Relaxed structures from a DFT study of these cases:
- MoCl5 adsorbed on a full inhibitor layer of benzoic acid (bound by PhCOOH + OH* → C7H5O2* + H2O; 4.5 per nm²) on amorphous Al2O3 with 7.2 OH per nm²
- the reaction [C7H5O2]* + MoCl5 → Cl* + [C7H5O2]MoCl4* at a full inhibitor layer of benzoic acid (bound by PhCOOH + OH* → C7H5O2* + H2O; 4.5 per nm²) on amorphous Al2O3 with 7.2 OH per nm²
- the reaction MoCl5 → MoCl4* + Cl* at a full inhibitor layer of benzoic acid (bound by PhCOOH + OH* → C7H5O2* + H2O; 4.5 per nm²) on amorphous Al2O3 with 7.2 OH per nm²
- the reaction O-H* + MoCl5 → O-MoCl4* + HCl at a full inhibitor layer of benzoic acid (bound by PhCOOH + OH* → C7H5O2* + H2O; 4.5 per nm²) on amorphous Al2O3 with 7.2 OH per nm²
- MoCl5 adsorbed on a full inhibitor layer of benzoic acid (bound by PhCOOH + OH* → C7H5O2* + H2O; 4.5 per nm²), less one molecule per cell, on amorphous Al2O3 with 7.2 OH per nm²
- the reaction O-H* + MoCl5 → O-MoCl4* + HCl at a full inhibitor layer of benzoic acid (bound by PhCOOH + OH* → C7H5O2* + H2O; 4.5 per nm²), less one molecule per cell, on amorphous Al2O3 with 7.2 OH per nm²
- the reaction MoCl5 → MoCl4* + Cl* at a full inhibitor layer of benzoic acid (bound by PhCOOH + OH* → C7H5O2* + H2O; 4.5 per nm²), less one molecule per cell, on amorphous Al2O3 with 7.2 OH per nm²
- the reaction [C7H5O2]* + MoCl5 → Cl* + [C7H5O2]MoCl4* at a full inhibitor layer of benzoic acid (bound by PhCOOH + OH* → C7H5O2* + H2O; 4.5 per nm²), less one molecule per cell, on amorphous Al2O3 with 7.2 OH per nm²

They can include metastable forms and reference structures, such as a clean host or a free molecule. Learned potentials proposed many of the starting structures, and made any amorphous part.

A slab (Al36C28H30O65), relaxed in r2SCAN+rVV10 with the first 52 atoms held:
159
Lattice="10.3634 0 0 -0.0736 10.699 0 0 0 30" pbc="T T F"
H 0.559 4.656 6
H 9.607 0.713 6.199
H 5.632 10.403 6.731
O 0.467 5.129 6.829
O 9.748 10.666 6.761
H 9.216 6.821 7.071
O 5.081 10.394 7.52
H 5.85 3.325 7.611
H 1.074 0.032 7.696
O 8.667 6.339 7.703
O 9.895 2.857 7.856
O 7.309 9.059 7.923
O 7.394 1.112 8.008
O 5.21 2.731 8.013
O 2.407 3.369 8.13
Al 9.449 4.684 8.081
Al 1.776 5.05 8.104
O 2.843 6.349 8.106
Al 8.641 10.293 8.097
O 1.708 0.529 8.281
Al 1.059 2.227 8.485
Al 5.694 1.061 8.626
O 7.882 4.029 8.639
O 9.609 8.793 8.656
Al 8.473 2.212 8.85
Al 5.698 9.097 8.78
Al 8.071 7.672 8.858
O 3.776 9.044 9.201
Al 3.864 3.176 9.336
O 0.419 4.942 9.326
O 9.387 0.712 9.424
Al 3.141 7.388 9.432
O 4.031 1.361 9.509
O 6.329 7.542 9.528
Al 2.936 10.63 9.5
O 5.972 10.427 9.972
Al 6.879 4.149 10.114
O 0.801 2.328 10.245
O 5.134 4.168 10.174
Al 10.305 8.272 10.16
O 1.593 7.613 10.329
O 9.011 7.104 10.36
O 7.605 2.534 10.503
O 2.728 4.054 10.619
Al 0.226 0.58 10.739
O 4.096 6.629 10.674
Al 0.954 4.024 10.781
O 1.936 10.629 10.955
O 7.274 5.504 11.122
Al 5.875 6.843 11.183
O 9.971 9.604 11.252
Al 4.009 4.947 11.604
Al 5.891 10.14 11.64
Al 8.881 5.934 11.697
O 10.064 4.574 11.948
Al 8.041 1.801 12.112
Al 1.994 7.288 12.08
O 6.356 8.441 12.139
O 9.757 1.263 12.273
O 4.399 10.542 12.506
O 6.912 0.527 12.594
O 2.472 5.657 12.562
O 5.25 5.955 12.602
O 0.298 7.498 12.707
Al 2.555 10.41 12.714
O 4.485 3.606 12.822
Al 10.083 9.197 12.895
O 2.779 8.534 13.047
O 2.292 1.461 13.244
O 7.601 3.108 13.19
O 8.638 5.998 13.501
O 0.895 10.212 13.605
Al 3.487 2.55 13.792
Al 6.007 3.341 13.805
Al 9.719 4.392 13.804
Al 7.055 8.494 13.78
Al 0.421 1.195 13.882
O 8.786 8.726 13.941
Al 5.302 0.218 14.071
O 0.147 2.891 14.344
Al 2.271 5.423 14.304
Al 5.155 6.13 14.297
O 5.049 1.907 14.509
O 0.571 5.538 14.531
Al 10.023 7.1 14.46
O 2.571 3.728 14.799
O 3.535 6.569 14.826
O 6.5 7.155 14.753
O 6.504 9.883 14.776
H 1.626 3.363 14.85
O 6.061 4.729 14.924
Al 2.853 8.367 14.902
O 3.62 10.13 14.858
O 9.152 0.893 15.055
Al 7.665 5.67 15.097
O 8.69 4.239 15.326
O 1.091 7.99 15.275
H 3.173 10.668 15.538
Al 9.217 2.596 15.728
Al 8.036 10.32 15.671
O 1.521 1.065 15.89
O 8.896 6.826 15.897
H 1.201 7.524 16.16
O 8.687 9.009 16.598
H 6.654 7.723 16.68
O 3.369 8.36 16.698
C 1.176 1.682 16.928
O 0.13 2.42 17.011
O 7.86 2.515 17.011
C 8.563 7.733 16.986
O 7.243 0.384 17.1
O 2.017 6.684 17.306
O 7.245 7.381 17.369
C 3.013 7.395 17.498
C 7.404 1.521 17.637
H 2.908 10.459 17.707
C 1.97 1.608 18.18
H 8.93 5.327 18.179
C 9.427 7.417 18.195
C 2.853 0.558 18.43
H 5.137 8.854 18.382
H 10.109 9.429 18.433
C 9.454 6.12 18.702
C 3.874 7.15 18.684
C 10.128 8.426 18.842
H 1.091 3.409 18.93
H 7.051 3.814 19.032
C 4.928 7.999 19.014
C 7.096 1.665 19.071
C 1.78 2.602 19.144
H 2.809 5.366 19.182
H 7.052 10.249 19.379
C 3.625 6.017 19.465
C 3.531 0.505 19.642
C 6.994 2.929 19.655
H 4.123 10.377 19.85
C 7.023 0.516 19.86
C 10.152 5.846 19.869
C 0.486 8.146 19.998
C 5.717 7.726 20.124
C 2.471 2.552 20.343
H 10.152 4.839 20.273
H 6.56 8.362 20.362
C 0.488 6.859 20.52
H 1.045 8.936 20.488
C 3.345 1.5 20.595
C 4.418 5.745 20.567
C 5.461 6.606 20.902
C 6.825 3.034 21.026
H 2.32 3.328 21.084
C 6.869 0.629 21.232
H 4.234 4.856 21.158
H 1.046 6.641 21.424
H 3.884 1.451 21.534
H 6.747 4.014 21.481
C 6.772 1.889 21.815
H 6.087 6.397 21.762
H 6.758 10.438 21.849
H 6.659 1.979 22.889

A slab (Al36C28H30O65), relaxed in r2SCAN+rVV10 with the first 52 atoms held:
159
Lattice="10.3634 0 0 -0.0736 10.699 0 0 0 30" pbc="T T F"
H 0.559 4.656 6
H 9.607 0.713 6.199
H 5.632 10.403 6.731
O 0.467 5.129 6.829
O 9.748 10.666 6.761
H 9.216 6.821 7.071
O 5.081 10.394 7.52
H 5.85 3.325 7.611
H 1.074 0.032 7.696
O 8.667 6.339 7.703
O 9.895 2.857 7.856
O 7.309 9.059 7.923
O 7.394 1.112 8.008
O 5.21 2.731 8.013
O 2.407 3.369 8.13
Al 9.449 4.684 8.081
Al 1.776 5.05 8.104
O 2.843 6.349 8.106
Al 8.641 10.293 8.097
O 1.708 0.529 8.281
Al 1.059 2.227 8.485
Al 5.694 1.061 8.626
O 7.882 4.029 8.639
O 9.609 8.793 8.656
Al 8.473 2.212 8.85
Al 5.698 9.097 8.78
Al 8.071 7.672 8.858
O 3.776 9.044 9.201
Al 3.864 3.176 9.336
O 0.419 4.942 9.326
O 9.387 0.712 9.424
Al 3.141 7.388 9.432
O 4.031 1.361 9.509
O 6.329 7.542 9.528
Al 2.936 10.63 9.5
O 5.972 10.427 9.972
Al 6.879 4.149 10.114
O 0.801 2.328 10.245
O 5.134 4.168 10.174
Al 10.305 8.272 10.16
O 1.593 7.613 10.329
O 9.011 7.104 10.36
O 7.605 2.534 10.503
O 2.728 4.054 10.619
Al 0.226 0.58 10.739
O 4.096 6.629 10.674
Al 0.954 4.024 10.781
O 1.936 10.629 10.955
O 7.274 5.504 11.122
Al 5.875 6.843 11.183
O 9.971 9.604 11.252
Al 4.009 4.947 11.604
Al 5.925 10.11 11.641
Al 8.879 5.937 11.676
O 10.052 4.58 11.933
Al 8.051 1.81 12.118
Al 2.016 7.316 12.073
O 6.409 8.404 12.16
O 9.757 1.254 12.262
O 4.419 10.521 12.48
O 6.904 0.541 12.605
O 2.469 5.676 12.553
O 5.249 5.965 12.619
O 0.345 7.579 12.72
Al 2.57 10.427 12.699
O 4.493 3.59 12.802
Al 10.092 9.249 12.91
O 2.817 8.549 13.036
O 2.297 1.482 13.211
O 7.625 3.103 13.236
O 8.712 6.141 13.439
O 0.923 10.243 13.604
Al 3.502 2.538 13.786
Al 6 3.316 13.806
Al 9.621 4.481 13.805
Al 7.086 8.324 13.819
Al 0.44 1.236 13.881
Al 5.377 0.188 14.022
O 8.803 8.829 14.051
O 0.058 2.946 14.287
Al 2.267 5.423 14.284
Al 5.167 6.088 14.322
Al 10.044 7.081 14.385
O 5.059 1.866 14.483
O 0.571 5.541 14.55
O 6.538 9.786 14.729
H 1.6 3.382 14.794
O 2.552 3.723 14.767
O 3.533 6.561 14.843
O 3.714 10.094 14.848
O 6.547 7.037 14.872
Al 2.888 8.365 14.87
O 9.171 0.881 14.968
O 5.907 4.623 14.985
O 1.116 7.999 15.247
O 8.649 4.328 15.359
Al 8.143 10.214 15.474
Al 9.121 2.608 15.607
Al 7.381 5.511 15.708
H 3.46 10.546 15.666
O 1.399 1.161 15.778
O 9.049 6.944 16.009
H 1.216 7.59 16.159
O 7.664 2.407 16.73
O 3.38 8.41 16.679
O 8.889 9.059 16.713
C 1.071 1.782 16.819
C 9.081 7.836 16.942
O 7.363 0.223 16.999
O -0.002 2.469 16.956
C 7.387 1.404 17.448
O 7.015 5.68 17.395
O 1.881 6.966 17.496
C 2.951 7.589 17.581
H 6.098 5.609 17.661
H 2.548 10.436 17.662
H 9.531 5.33 17.818
H 5.538 8.352 17.92
C 1.975 1.761 17.993
C 2.721 0.62 18.284
C 9.389 7.417 18.313
H 1.508 3.781 18.55
C 9.584 6.066 18.609
H 7.272 3.769 18.716
C 2.078 2.894 18.802
C 3.813 7.408 18.781
C 5.135 7.856 18.796
C 7.146 1.627 18.888
H 9.372 9.429 19.061
C 9.504 8.384 19.315
H 6.92 10.237 19.328
C 3.55 0.602 19.397
C 7.169 2.928 19.396
H 4.04 10.405 19.635
C 7.018 0.535 19.747
C 2.935 2.881 19.892
C 9.838 5.684 19.916
H 2.26 6.406 19.851
C 3.287 6.747 19.892
C 5.926 7.629 19.916
H 6.966 7.932 19.916
C 3.659 1.734 20.197
H 9.969 4.634 20.152
H 3.046 3.771 20.501
C 9.782 7.997 20.616
C 7.074 3.125 20.766
C 9.932 6.646 20.918
C 4.072 6.548 21.017
C 5.394 6.985 21.027
C 6.939 0.738 21.115
H 4.322 1.725 21.053
H 7.09 4.134 21.162
H 9.88 8.746 21.393
C 6.974 2.034 21.625
H 6.773 10.588 21.783
H 3.657 6.05 21.887
H 10.139 6.342 21.939
H 6.016 6.817 21.9
H 6.916 2.192 22.696

A slab (Al36C28Cl5H30MoO65, net moment 1 μB), relaxed in r2SCAN+rVV10 with the first 52 atoms held:
165
Lattice="10.3634 0 0 -0.0736 10.699 0 0 0 32.5" pbc="T T F"
H 0.559 4.656 6
H 9.607 0.713 6.199
H 5.632 10.403 6.731
O 0.467 5.129 6.829
O 9.748 10.666 6.761
H 9.216 6.821 7.071
O 5.081 10.394 7.52
H 5.85 3.325 7.611
H 1.074 0.032 7.696
O 8.667 6.339 7.703
O 9.895 2.857 7.856
O 7.309 9.059 7.923
O 7.394 1.112 8.008
O 5.21 2.731 8.013
O 2.407 3.369 8.13
Al 9.449 4.684 8.081
Al 1.776 5.05 8.104
O 2.843 6.349 8.106
Al 8.641 10.293 8.097
O 1.708 0.529 8.281
Al 1.059 2.227 8.485
Al 5.694 1.061 8.626
O 7.882 4.029 8.639
O 9.609 8.793 8.656
Al 8.473 2.212 8.85
Al 5.698 9.097 8.78
Al 8.071 7.672 8.858
O 3.776 9.044 9.201
Al 3.864 3.176 9.336
O 0.419 4.942 9.326
O 9.387 0.712 9.424
Al 3.141 7.388 9.432
O 4.031 1.361 9.509
O 6.329 7.542 9.528
Al 2.936 10.63 9.5
O 5.972 10.427 9.972
Al 6.879 4.149 10.114
O 0.801 2.328 10.245
O 5.134 4.168 10.174
Al 10.305 8.272 10.16
O 1.593 7.613 10.329
O 9.011 7.104 10.36
O 7.605 2.534 10.503
O 2.728 4.054 10.619
Al 0.226 0.58 10.739
O 4.096 6.629 10.674
Al 0.954 4.024 10.781
O 1.936 10.629 10.955
O 7.274 5.504 11.122
Al 5.875 6.843 11.183
O 9.971 9.604 11.252
Al 4.009 4.947 11.604
Al 5.93 10.11 11.637
Al 8.878 5.939 11.704
O 10.052 4.573 11.936
Al 8.048 1.81 12.099
Al 2.003 7.298 12.072
O 9.755 1.262 12.248
O 6.417 8.413 12.162
O 4.431 10.511 12.479
O 6.926 0.533 12.59
O 2.477 5.674 12.571
O 5.237 5.985 12.624
O 0.286 7.502 12.673
Al 2.585 10.421 12.695
O 4.492 3.599 12.786
Al 10.108 9.202 12.907
O 2.765 8.558 13.031
O 7.648 3.134 13.175
O 2.315 1.462 13.259
O 8.664 6.034 13.514
O 0.919 10.234 13.592
Al 0.429 1.219 13.808
Al 3.526 2.542 13.797
Al 6.024 3.331 13.755
Al 9.649 4.375 13.791
Al 7.083 8.385 13.826
Al 5.404 0.189 14.029
O 8.822 8.785 14.046
O 0.143 2.893 14.291
Al 2.276 5.44 14.311
Al 5.158 6.126 14.331
O 5.106 1.878 14.416
Al 10.031 7.024 14.377
O 0.566 5.489 14.539
O 6.609 9.841 14.748
O 2.623 3.746 14.796
O 6.564 7.062 14.841
O 3.79 10.076 14.844
H 1.701 3.375 14.92
O 5.986 4.661 14.908
O 3.525 6.631 14.857
Al 2.83 8.406 14.888
O 9.311 0.857 15.056
O 1.059 7.954 15.169
O 8.69 4.21 15.357
Al 7.532 5.533 15.437
Al 8.222 10.202 15.536
Al 9.331 2.587 15.746
H 3.581 10.44 15.72
O 8.971 6.852 15.982
O 1.587 1.056 16.203
H 1.105 7.685 16.156
O 3.048 8.73 16.716
O 8.966 8.954 16.726
O 7.507 0.183 17.044
O 0.296 2.717 16.969
C 9.027 7.725 16.961
C 1.14 1.742 17.13
O 8.078 2.327 17.074
O 7.028 5.374 17.286
Cl 4.663 1.941 17.353
O 1.482 7.418 17.587
C 7.763 1.256 17.668
H 9.716 5.219 17.688
Cl 3.822 5.421 17.724
Cl 5.837 8.042 17.672
C 2.453 8.188 17.72
C 9.246 7.231 18.315
H 4.93 2.634 18.441
Mo 5.901 5.878 18.492
C 9.625 5.898 18.528
H 0.463 10.244 18.523
H 3.95 10.32 18.502
C 1.407 1.504 18.579
H 2.283 3.436 18.927
C 7.766 1.229 19.138
C 2.933 8.52 19.081
C 0.936 0.33 19.156
H 8.904 9.15 19.209
H 8.773 3.105 19.255
C 3.685 9.668 19.324
H 6.694 10.03 19.295
C 1.927 2.519 19.382
C 9.196 8.124 19.386
C 7.257 0.133 19.835
C 8.39 2.271 19.824
Cl 5.648 3.928 19.837
C 9.939 5.473 19.806
H 2.001 6.796 19.928
H 10.276 4.456 19.966
C 2.58 7.684 20.139
C 0.958 0.183 20.537
Cl 6.364 6.855 20.532
C 4.049 9.992 20.62
C 9.49 7.684 20.664
H 4.663 0.212 20.81
C 1.995 2.344 20.756
C 9.86 6.362 20.875
H 0.515 9.969 20.984
C 7.383 0.083 21.216
C 8.516 2.215 21.201
C 1.493 1.183 21.337
H 2.437 3.12 21.373
C 2.977 7.992 21.432
H 9.409 8.368 21.501
H 9.005 3.022 21.732
C 3.705 9.152 21.674
H 6.909 9.931 21.755
C 8.015 1.119 21.897
H 10.099 6.021 21.877
H 2.721 7.328 22.25
H 1.53 1.053 22.412
H 4.002 9.404 22.686
H 8.117 1.073 22.975

A slab (Al36C28Cl4H29MoO65, net moment 1 μB), relaxed in r2SCAN+rVV10 with the first 52 atoms held:
163
Lattice="10.3634 0 0 -0.0736 10.699 0 0 0 32.5" pbc="T T F"
H 0.559 4.656 6
H 9.607 0.713 6.199
H 5.632 10.403 6.731
O 0.467 5.129 6.829
O 9.748 10.666 6.761
H 9.216 6.821 7.071
O 5.081 10.394 7.52
H 5.85 3.325 7.611
H 1.074 0.032 7.696
O 8.667 6.339 7.703
O 9.895 2.857 7.856
O 7.309 9.059 7.923
O 7.394 1.112 8.008
O 5.21 2.731 8.013
O 2.407 3.369 8.13
Al 9.449 4.684 8.081
Al 1.776 5.05 8.104
O 2.843 6.349 8.106
Al 8.641 10.293 8.097
O 1.708 0.529 8.281
Al 1.059 2.227 8.485
Al 5.694 1.061 8.626
O 7.882 4.029 8.639
O 9.609 8.793 8.656
Al 8.473 2.212 8.85
Al 5.698 9.097 8.78
Al 8.071 7.672 8.858
O 3.776 9.044 9.201
Al 3.864 3.176 9.336
O 0.419 4.942 9.326
O 9.387 0.712 9.424
Al 3.141 7.388 9.432
O 4.031 1.361 9.509
O 6.329 7.542 9.528
Al 2.936 10.63 9.5
O 5.972 10.427 9.972
Al 6.879 4.149 10.114
O 0.801 2.328 10.245
O 5.134 4.168 10.174
Al 10.305 8.272 10.16
O 1.593 7.613 10.329
O 9.011 7.104 10.36
O 7.605 2.534 10.503
O 2.728 4.054 10.619
Al 0.226 0.58 10.739
O 4.096 6.629 10.674
Al 0.954 4.024 10.781
O 1.936 10.629 10.955
O 7.274 5.504 11.122
Al 5.875 6.843 11.183
O 9.971 9.604 11.252
Al 4.009 4.947 11.604
Al 5.937 10.118 11.638
Al 8.872 5.947 11.715
O 10.056 4.598 11.934
Al 8.034 1.826 12.098
Al 2.005 7.283 12.072
O 9.729 1.254 12.221
O 6.422 8.426 12.177
O 4.44 10.53 12.469
O 6.921 0.546 12.601
O 2.476 5.656 12.581
O 5.241 5.984 12.616
O 0.285 7.499 12.692
Al 2.603 10.423 12.709
O 4.468 3.602 12.806
Al 10.114 9.207 12.908
O 2.778 8.543 13.015
O 7.631 3.148 13.165
O 2.314 1.485 13.253
O 8.665 6.019 13.555
O 0.929 10.254 13.562
Al 0.433 1.246 13.717
Al 3.513 2.553 13.841
Al 6.013 3.335 13.755
Al 9.667 4.38 13.791
Al 7.084 8.44 13.851
Al 5.397 0.22 14.029
O 8.823 8.839 14.052
O 0.135 2.899 14.191
Al 2.3 5.415 14.325
Al 5.182 6.141 14.321
Al 10.077 7.035 14.407
O 5.098 1.897 14.463
O 0.593 5.494 14.562
O 3.546 6.622 14.845
O 6.609 9.898 14.778
O 3.724 10.124 14.78
O 2.759 3.785 14.919
O 6.031 4.685 14.873
O 6.559 7.109 14.851
Al 2.869 8.387 14.868
O 9.46 0.871 15.114
O 1.091 8.001 15.183
O 8.745 4.187 15.402
Al 7.588 5.549 15.365
H 2.046 3.442 15.518
Al 8.239 10.289 15.541
H 3.427 10.553 15.603
Al 9.576 2.627 15.782
O 8.988 6.898 15.95
H 1.095 7.898 16.212
O 2.031 0.978 16.413
O 0.827 2.833 16.697
O 3.242 8.658 16.669
O 8.791 8.973 16.766
O 7.524 0.44 16.962
C 8.966 7.744 16.956
C 1.445 1.765 17.155
O 6.973 5.463 17.176
O 8.678 2.303 17.362
H 9.789 5.257 17.554
O 1.393 7.893 17.649
C 2.515 8.437 17.704
C 8.007 1.308 17.758
Cl 5.291 2.942 17.907
Cl 3.57 5.563 17.887
H 4.004 10.634 18.232
C 9.208 7.205 18.282
Mo 5.778 5.194 18.388
C 9.658 5.887 18.425
H 0.486 10.306 18.527
C 1.373 1.595 18.627
H 2.179 3.545 19.011
C 3.003 8.902 19.018
H 6.702 9.959 18.985
C 3.734 10.083 19.126
C 0.876 0.417 19.177
C 7.834 1.113 19.206
Cl 5.835 7.364 19.24
H 8.776 9.055 19.268
C 9.093 8.031 19.399
C 1.792 2.635 19.454
H 8.859 2.917 19.712
C 9.971 5.41 19.684
C 7.143 10.657 19.684
H -0.014 4.403 19.797
H 2.055 7.287 20.049
C 8.379 2.032 20.101
C 2.632 8.197 20.16
C 4.056 10.576 20.38
H 4.644 0.827 20.466
Cl 6.46 4.523 20.463
C 0.777 0.293 20.554
C 9.375 7.538 20.659
C 1.745 2.481 20.832
C 9.814 6.226 20.802
H 0.295 10.085 20.981
C 7.11 10.405 21.047
C 1.227 1.313 21.382
C 3.02 8.655 21.409
H 6.646 9.494 21.406
C 8.307 1.799 21.462
H 2.114 3.275 21.472
H 9.252 8.174 21.527
C 3.718 9.854 21.519
H 10.044 5.836 21.787
C 7.722 0.629 21.937
H 8.721 2.523 22.154
H 2.764 8.09 22.298
H 1.175 1.196 22.458
H 3.991 10.235 22.497
H 7.685 0.437 23.004

A slab (Al36C28Cl5H30MoO65, net moment 1 μB), relaxed in r2SCAN+rVV10 with the first 52 atoms held:
165
Lattice="10.3634 0 0 -0.0736 10.699 0 0 0 32.5" pbc="T T F"
H 0.559 4.656 6
H 9.607 0.713 6.199
H 5.632 10.403 6.731
O 0.467 5.129 6.829
O 9.748 10.666 6.761
H 9.216 6.821 7.071
O 5.081 10.394 7.52
H 5.85 3.325 7.611
H 1.074 0.032 7.696
O 8.667 6.339 7.703
O 9.895 2.857 7.856
O 7.309 9.059 7.923
O 7.394 1.112 8.008
O 5.21 2.731 8.013
O 2.407 3.369 8.13
Al 9.449 4.684 8.081
Al 1.776 5.05 8.104
O 2.843 6.349 8.106
Al 8.641 10.293 8.097
O 1.708 0.529 8.281
Al 1.059 2.227 8.485
Al 5.694 1.061 8.626
O 7.882 4.029 8.639
O 9.609 8.793 8.656
Al 8.473 2.212 8.85
Al 5.698 9.097 8.78
Al 8.071 7.672 8.858
O 3.776 9.044 9.201
Al 3.864 3.176 9.336
O 0.419 4.942 9.326
O 9.387 0.712 9.424
Al 3.141 7.388 9.432
O 4.031 1.361 9.509
O 6.329 7.542 9.528
Al 2.936 10.63 9.5
O 5.972 10.427 9.972
Al 6.879 4.149 10.114
O 0.801 2.328 10.245
O 5.134 4.168 10.174
Al 10.305 8.272 10.16
O 1.593 7.613 10.329
O 9.011 7.104 10.36
O 7.605 2.534 10.503
O 2.728 4.054 10.619
Al 0.226 0.58 10.739
O 4.096 6.629 10.674
Al 0.954 4.024 10.781
O 1.936 10.629 10.955
O 7.274 5.504 11.122
Al 5.875 6.843 11.183
O 9.971 9.604 11.252
Al 4.009 4.947 11.604
Al 5.908 10.111 11.647
Al 8.883 5.935 11.692
O 10.058 4.576 11.929
Al 8.013 1.83 12.099
Al 2.03 7.301 12.081
O 9.717 1.274 12.211
O 6.406 8.418 12.177
O 4.411 10.535 12.522
O 6.893 0.55 12.596
O 2.484 5.658 12.574
O 5.248 5.964 12.621
O 0.345 7.533 12.694
Al 2.565 10.431 12.686
O 4.476 3.581 12.806
Al 10.126 9.202 12.904
O 2.793 8.573 13.046
O 7.613 3.141 13.176
O 2.315 1.47 13.326
O 8.724 6.101 13.469
O 0.904 10.286 13.56
Al 0.374 1.275 13.72
Al 6.012 3.334 13.784
Al 9.643 4.444 13.809
Al 7.117 8.358 13.84
Al 3.536 2.542 13.85
Al 5.431 0.188 14.045
O 8.85 8.804 14.046
O 0.103 2.929 14.237
Al 2.288 5.394 14.311
Al 5.196 6.103 14.333
Al 10.056 7.062 14.398
O 5.107 1.869 14.494
O 0.593 5.524 14.567
O 6.652 9.848 14.737
O 3.548 6.572 14.841
O 2.79 3.781 14.931
O 6.575 7.057 14.868
Al 2.904 8.339 14.892
O 5.956 4.633 14.964
O 3.924 9.951 14.966
O 9.391 0.891 15.078
O 1.106 8.039 15.183
O 8.698 4.253 15.374
Al 8.237 10.272 15.516
H 2.144 3.451 15.608
Al 7.449 5.486 15.686
Al 9.451 2.646 15.762
H 3.983 10.103 15.92
O 9.054 6.93 16.033
H 1.118 7.763 16.163
O 3.284 8.348 16.748
O 8.861 9.049 16.725
O 7.384 0.343 16.941
C 8.991 7.82 16.972
O 8.239 2.392 17.121
Cl 0.847 2.775 17.144
O 7.031 5.624 17.359
O 1.53 7.201 17.509
C 7.568 1.428 17.572
H 6.199 5.235 17.632
C 2.717 7.558 17.6
H 9.679 5.385 17.867
H 5.368 7.962 18.109
C 9.113 7.398 18.367
C 9.48 6.085 18.668
C 3.537 7.016 18.711
C 4.891 7.319 18.839
C 6.99 1.581 18.921
H 6.058 10.311 18.98
H 7.73 3.585 19.115
H 8.623 9.342 19.141
C 8.895 8.323 19.39
C 6.298 0.531 19.53
H 1.885 5.885 19.46
C 7.211 2.774 19.612
C 2.931 6.124 19.601
O 1.697 9.765 19.745
C 5.627 6.753 19.875
C 9.62 5.7 19.989
H 6.684 6.964 19.96
H 9.926 4.686 20.217
C 3.666 5.557 20.626
C 9.017 7.926 20.715
C 5.846 0.675 20.832
C 5.012 5.885 20.769
C 6.764 2.901 20.917
H 3.912 8.886 20.915
C 1.421 9.738 20.897
C 9.384 6.615 21.013
H 3.197 4.86 21.311
H 5.242 10.567 21.319
O 0.356 10.556 21.368
C 6.084 1.855 21.529
H 6.963 3.815 21.461
H 8.814 8.637 21.508
H 5.584 5.456 21.581
C 3.416 8.682 21.855
H 9.494 6.306 22.048
C 2.066 9.001 21.993
Cl 2.483 1.79 22.187
Cl 9.834 3.031 22.399
H 5.741 1.953 22.552
Mo 0.37 1.024 22.787
H 5.155 7.919 22.832
C 4.097 8.127 22.925
C 1.381 8.691 23.171
H 0.316 8.879 23.256
Cl 8.657 0.147 23.39
C 3.422 7.831 24.106
C 2.061 8.089 24.22
Cl 1.036 0.947 24.94
H 3.958 7.388 24.936
H 1.531 7.833 25.129
